Calculated properties

H–Ge(100)(2×1) with one Ge–H bond per dimer atom, Si atom (in C4H13N2Si; bonded to H and 2 N, and to Ge of the surface) of the adsorbed product of the step Ge-H* + SiH(NMe2)3 → Ge-SiH(NMe2)2* + HNMe2, coverage 0.78 × 10¹⁴ cm⁻² by r2SCAN on r2SCAN+rVV10 geometries (remark: the product may have lower forms) -> Bader charge on Si in the ground state 2.45 e, net Bader charge of the core-ionized silicon atom, core-hole charge included 1.83 e, Bader electron gain ΔN of the adsorbate in response to core ionization (overestimates the transferred charge) 0.76
bare Si(111) reconstructed 2×2 with adatoms and rest atoms, surface Si atom (bonded to 3 Si, and to Mo of the adsorbate; 1.2 Å below the adsorbate-free surface's top heavy atom) beside reacted MoO2Cl2 (split into ClMoO2 (on Si) and Cl (on Si)), coverage 0.65 × 10¹⁴ cm⁻² by r2SCAN on r2SCAN+rVV10 geometries (remark: the real surface's full reconstruction is left out; other products may be lower) -> Bader charge on Si in the ground state 0.20 e
bare Si<sub>0.5</sub>Ge<sub>0.5</sub>(100) in the p(2×2) buckled-dimer reconstruction, surface Si atom (bonded to 2 Si and Ge, and to O of the adsorbate; 0.7 Å below the adsorbate-free surface's top heavy atom) beside intact adsorbed H2O2, coverage 0.82 × 10¹⁴ cm⁻² by r2SCAN on r2SCAN+rVV10 geometries (remark: one random arrangement of the alloy; at best metastable, as a reacted form is lower) -> Bader charge on Si in the ground state 0.24 e, net Bader charge of the core-ionized silicon atom, core-hole charge included -0.46 e
4H-SiC [P6<sub>3</sub>mc], Rh<sub>Si</sub> center, 4H polytype, charge +1, on the Si site with 4 C at 1.89 to 1.90 Å, atom: Si with 4 C at 1.88 to 1.90 Å, 3.1 Å from the defect by r²SCAN -> ground-state Bader charge of Si 2.72 e, change in Si Bader charge relative to the perfect crystal -0.01 e
bare Cu(100), Si atom (in ClH2Si; bonded to 2 H and Cl, and to 2 Cu of the surface) of reacted SiH2Cl2 (split into ClH2Si (on Cu) and Cl (on Cu)), coverage 0.99 per nm² by r2SCAN on r2SCAN+rVV10 geometries (remark: other products may be lower) -> Bader charge on Si in the ground state 1.78 e, net Bader charge of the core-ionized silicon atom, core-hole charge included 0.84 e, Bader electron gain ΔN of the adsorbate in response to core ionization (overestimates the transferred charge) 1.04
low-cristobalite SiO<sub>2</sub> (101) facet terminated by single silanols at 4.9/nm², Si atom (in C6H18ClGaSbSi2; bonded to 3 C and Sb; one of 2 alike) of the adsorbed product of the step O-GaCl2* + Sb(SiMe3)3 → O-GaCl(Sb(SiMe3)2)* + SiMe3Cl (earlier: GaCl3 monomer binds at O-H and loses Cl as HCl), coverage 0.61 × 10¹⁴ cm⁻² by r2SCAN on r2SCAN+rVV10 geometries (remark: the product may have lower forms) -> Bader charge on Si in the ground state 2.30 e
monoclinic ZrO2 [P21/c], Si on Zr's site next to Si on Zr's site, charge 0, atom: Si with 4 O at 1.65 to 1.67 Å, part of the defect by r²SCAN -> ground-state Bader charge of Si 3.17 e
clean (0001) surface of β-Si<sub>3</sub>N<sub>4</sub>, Si atom (in C4H9Si; bonded to 4 C) of reacted SiMe4 (split into C4H9Si (on Si) and 3 × H (on N)), coverage 0.67 × 10¹⁴ cm⁻² by r2SCAN on r2SCAN+rVV10 geometries (remark: the surface is metastable, as it has a lower form; other products may be lower) -> Bader charge on Si in the ground state 2.74 e, net Bader charge of the core-ionized silicon atom, core-hole charge included 1.59 e, Bader electron gain ΔN of the adsorbate in response to core ionization (overestimates the transferred charge) 0.25